Calculations on a substitutional ruthenium impurity in diamond (carbon) (charge +1, spin 1/2, about D2d symmetry, nucleus: C with 4 C at 1.54 to 1.56 Å, 2.96 Å from the atom with the most spin, mean of 8 alike) with DFT-HSE06 yield an isotropic ¹³C hyperfine coupling constant of -1.25 MHz, a ¹³C anisotropic hyperfine parameter b (A∥ = a + 2b) of 0.66 MHz, an integrated spin magnetization in the atom's Voronoi volume of -0.001 electrons and a net p-electron spin within the atom's projector augmented-wave sphere of -0.001 electrons.
Calculations on an osmium dopant on a silicon site in 4H-silicon carbide (4H polytype, charge +2, spin 1, on the quasi-cubic site of Si, about C3v symmetry, nucleus: C with 4 Si at 1.87 to 1.90 Å, 3.64 Å from the atom with the most spin, mean of 6 alike) with r2SCAN on HSE06 geometries (remark: in a test radical the isotropic part was over 25% off the all-electron value) yield an isotropic ¹³C hyperfine coupling constant of 1.38 MHz and a ¹³C anisotropic hyperfine parameter b (A∥ = a + 2b) of 0.55 MHz.